Formula & Space group & System & Method & Remark & Result & expt. \\
\hline
In2TeSe & Cm & - & r2SCAN+D4 & - & E_f -0.52 eV atom⁻¹ & - \\
La3CoGa3Ge2 & No. 157 & neutral Ga interstitial (Ga_i), 27-atom host supercell, chemical potentials taken from the elemental phases & LDA & doubtful: it includes the strain energy of another functional's geometry & defect formation energy -0.11 eV & - \\
SrCa2Ir & No. 63 & (001) slab, 4.6 Å thick & PET-MAD-S 1.6 (machine-learned potential) & - & surface energy 0.55 J/m2 & - \\
Y3NbO7 & No. 20 & - & LDA & - & m_e* 1.07 m0 & - \\
NaBaZrNbO6 & No. 216 & - & r2SCAN & - & a-axis length 8.177 angstrom & - \\
Sr2In3Bi2 & C2/m & - & r2SCAN & - & DOS within ~0.2 eV of E_F 0.426 states/eV per atom & - \\
Ti2CO & P4/mmm & - & MS0 & - & DOS within ~0.4 eV of E_F 0.436 states/eV per atom; mixing energy relative to TiC and TiO in the Fm-3m structure -120.5 meV/atom & - \\
InAl2N3 & Imm2 & neutral N vacancy (next to 2 Al), 54-atom cell, from the pure elements & PBEsol & - & defect formation energy 3.13 eV & - \\
YAu2Si2 & No. 139 & - & AM05 & - & DOS within ~0.4 eV of E_F 0.253 states/eV per atom & - \\
In5AlP4Sb2 & P1 & Sn substituting for In (site 1 of 5), 1 in 20 & HSE06 & - & calculated maximum bandgap in the neighbourhood of the Fermi energy 0.538 eV; calculated highest occupied to lowest unoccupied eigenvalue gap 0.000 eV & - \\
CrPd3Au2 & P2/m & Ag substituting for Pd (next to 6 Au, 2 Cr and 4 Pd), 1 in 12 & HSE06 & - & energy of substitution 0.22 eV & - \\
MgTiTa2O8 & No. 5 & neutral vacancy on the O sublattice (VO) (next to 2 Ta and 1 Ti), 48-atom host supercell, chemical potentials taken from the elemental phases & r2SCAN+D3(BJ) & doubtful: it includes the strain energy of another functional's geometry & defect formation energy 5.76 eV & - \\
Np4AsP3 & Im-3m & - & HSE06 & - & calculated bandgap 0.00 eV & - \\
MgCu2In2S5 & Cm & (010) surface, 5.9 Å film & r2SCAN & - & surface energy 0.66 J/m2 & - \\
Hf4SnC2Se & No. 187 & - & r2SCAN & - & DOS within ~0.4 eV of E_F 0.280 states/eV per atom & - \\
zinc-blende HgSe & No. 216 & substitutional Be impurity at the Hg site (BeHg), 1/16 substitution & SevenNet-l3i5 (machine-learned potential) & - & energy of substitution -0.79 eV & - \\
B4PAsSb2 & R3m & (11-20) surface, 8.7 Å film & r2SCAN+SOC & doubtful: it includes the strain energy of another functional's geometry & surface energy 1.22 J/m2 & - \\
GeSiCSn & No. 25 & (010) slab, 9.4 Å thick & BEEF-vdW & doubtful: it includes the strain energy of another functional's geometry & surface energy 1.02 J/m2 & - \\
Co2Pt & No. 139 & neutral interstitial C atom (C_i), Pt-rich case, periodic cell with 27 atoms & LDA & doubtful: it includes the strain energy of another functional's geometry & defect formation energy 0.33 eV & - \\
ordered In0.5Ga0.25Al0.25P & No. 7 & neutral In-on-P antisite defect (InP) (next to 1 Al, 2 Ga and 1 In), 32-atom supercell & PBE0 & doubtful: the moment doesn't fit the electron count, so bands are partly filled on this k-mesh & calculated maximum bandgap in the neighbourhood of the Fermi energy 0.362 eV; calculated highest occupied to lowest unoccupied eigenvalue gap 0.000 eV; net μ_spin per cell 1 μB; largest atomic spin magnetic moment 0.120 μB & undoped In0.5Ga0.25Al0.25P (alloy, F-43m): band gap 2.25 eV (disordered alloy, at direct-indirect crossover composition) \\
ordered YTe0.5S0.5 & No. 194 & (11-20) slab, 4.0 Å thick & vdW-DF2 & doubtful: it includes the strain energy of another functional's geometry & surface energy 0.71 J/m2 & - \\
LiTlSe2 & No. 122 & (110) slab, 10.5 Å thick & vdW-DF3-opt1 & - & electron affinity χ 4.90 eV & - \\
Cr3Si-type Nb3Al & - & substitutional Li impurity at the Al site (LiAl), Li doping level: 25% & r2SCAN & - & a-axis length 5.183 angstrom; average of the 12 shortest interatomic distances from the doping site 2.929 angstrom; ΔV/V (per-atom volumes) -0.093 % & - \\
2H-BaNiO3 & No. 194 & substitutional Mn impurity at the Ni site (MnNi), 1/12 substitution & r2SCAN+rVV10 & - & net μ_spin per cell 3 μB; largest atomic spin magnetic moment 2.547 μB & - \\